Simulation summary

- Re5B6 (space group P63/mmc): r²SCAN V/N 10 Å³/atom
- Ru4DyCsGe2As2 (space group P4/mmm): r²SCAN V/N 21 Å³/atom
- PtPd2Si (space group Pnma): r²SCAN calculated density 12.40 g cm⁻³, energy relative to competing phases 9 meV atom⁻¹, E_coh per atom 5.24 eV per atom, density of states at the Fermi level 0.22 per eV per atom
- Fe4Ni5Te4 (space group I4/m): r²SCAN magnetic moment per atom 0.0 μ_B/atom
- Ga2ScLuSrOS6 (0001) surface (space group P312): r2SCAN+rVV10 specific surface energy 0.7 J/m^2
- Be2Hf (11-22) surface (space group P6/mmm): r²SCAN WF 4.0 eV
- Ba8Ta16O24(PTeO3)(PO4)15 (space group R3): r²SCAN formation energy from the elements -2.9 eV per atom
- TiLi2B4 (space group R-3m): r²SCAN magnetic moment per atom 0.0 μ_B/atom
- Ta2Hf2Y3LaN10 (100) surface (space group Pm): r²SCAN specific surface energy 1.6 J/m^2
- Pb2PtSn3O12 (space group Cmmm): r2SCAN+rVV10 modulus of rigidity 76 GPa, modulus of elasticity 202 GPa
- Pd3Th (111) surface (space group Pm-3m), sites: 2: the study of adsorption in the RPA (on RPBE's orbitals and r2SCAN's structures) adsorption energy of CO in the random phase approximation -0.50 eV, RPA energy of atop CO relative to its most stable non-atop site -0.04 eV
- Ra3Ge4Se (space group I4/mcm): HSE calculated Eg 1.2 eV
- Be15Co8Ta6 (311) surface (space group Fm-3m), without spin polarization: r²SCAN specific surface energy 3.1 J/m^2
- Al6Zn2Cu3Li3SeS13 (space group P2): HSE formation energy from the elements -1.1 eV per atom
- ordered Bi2Se1.5S1.5 (010) surface (space group Pmc21): the study of adsorption in HSE06 (starting from r2SCAN+rVV10's structures) (remark: at this coverage) adsorption energy E_ads of H at the HSE06 level 0.70 eV
- Y2C2Te (space group Cmcm), (010) surface: r2SCAN+rVV10 WF 3.5 eV
- Sr16HgZr7O32 (space group P-1): r2SCAN0 (remark: the magnetic order is undecided) maximum atomic magnetic moment μ_max 0.49 Bohr magnetons, saturation magnetisation μ_0M_s 0.03 T
- AlAuTe2 (110) surface (space group I-42d): r²SCAN ionisation energy 5.2 eV
- Al8Fe4MnCr3Si8 (space group Cmm2): HSE calculated Eg 0.0 eV
- Ru2SnP2 (space group I4/mmm): r2SCAN+rVV10 calculated Eg 0.0 eV
- VSb (space group Cmcm): r²SCAN V/N 21 Å³/atom
- SnInTi2C (space group R3m): r²SCAN formation energy from the elements -0.6 eV per atom
- Mg2SbBr4 (space group R-3m): vdW-DF3-opt2 magnetic moment per atom 0.0 μ_B/atom
- TiMg2O4 (010) surface (space group Pnma): r²SCAN (remark: perhaps lowered by a distortion) specific surface energy 1.2 J/m^2
- BiSb4Te2 (space group R-3m): r2SCAN+D4 V/N 32 Å³/atom
- Al2Sr2BaN4 (space group Pnna): r²SCAN formation energy from the elements -1.2 eV per atom
- AuMo2Ti (001) surface (space group P4/nmm): r²SCAN (remark: on (001), next to Au) energy barrier for dissociating gaseous H2O on the surface (r²SCAN) 0.97 eV, activation barrier Ea for H2O(ads) dissociation calculated with the r2SCAN functional 1.28 eV, transition-state energy ETS for dissociative adsorption of H2O (r²SCAN) 0.97 eV, adsorption energy ΔE_ads of H2O dissociated into neighboring fragments, calculated with r2SCAN 0.38 eV
- Sc2Ge2O7 (space group P41212): r²SCAN formation energy from the elements -2.7 eV per atom
- Mo3Y2Sr3O6N6 (space group I4132), without spin polarization: r²SCAN calculated direct gap Eg^dir 2.18 eV
- Pt3PdBa4Si4 (space group P-6m2): r²SCAN V/N 26 Å³/atom
- LiBeSnPN4 (space group I-4): HSE calculated direct gap Eg^dir 4.67 eV
- Sr8Sb5Br (space group I-4): r2SCAN+rVV10 formation energy from the elements -1.4 eV per atom